Computed values

compound	space group	system	method	result
rhombohedral La3Ga6SiGe5	R3	-	HSE06	V/N 22.7 Å³ per atom
AlB2-type yttrium diboride	P6/mmm	Bi_Y defect, substitution level 1/8	r²SCAN+SOC	D(E) averaged from about 0.4 eV below to about 0.4 eV above E_F 0.281 states/eV per atom